First-principles data

Calculations on the intermetallic Pd7Cu4Ga (10-10) surface (P-3m1) (11.0 Å film) with r2SCAN+rVV10 yield a density of states within about 0.2 eV of the Fermi level of 0.454 states/eV per atom.
Calculations on Al3InAs2Sb2 (R3m) with MS-PBEl (remark: doubtful: it includes the strain energy of another functional's geometry) yield a formation energy of -0.27 eV per atom.
Calculations on Mo substituting for Nb in Nb3In (Pm-3n) (1 in 24) with HSE06 hybrid DFT yield a density of states within about 0.4 eV of the Fermi level of 0.956 states/eV per atom.
Calculations on K2TiF5 (Immm) with r2SCAN meta-GGA yield a largest spin moment on one atom of 0.780 μB, a density of states within about 0.2 eV of the Fermi level of 0.314 states/eV per atom and a spin polarisation near the Fermi level of 100 %.
With GGA-PBEsol, we obtain for the intermetallic TiW (1 1 0) surface (Cmme) (3.9 Å film) a surface energy of 2.92 J/m².
Calculations on a fluorine-on-oxygen substitution (F_O) (site 2 of 3) in GeS2O8 (C2/m) (1 in 24) with rVV10 yield a net spin moment of the cell of 1 μB and a largest spin moment on one atom of 0.230 μB.
With r2SCAN meta-GGA, we obtain for an iron-on-titanium substitution (Fe_Ti) in C54-TiSi2 (1 in 12) a density of states within about 0.4 eV of the Fermi level of 0.339 states/eV per atom.
Calculations on a neutral yttrium vacancy (V_Y) in intermetallic YZrZn4 (F-43m) (24-atom cell) with MGGAC yield a density of states within about 0.4 eV of the Fermi level of 0.749 states/eV per atom.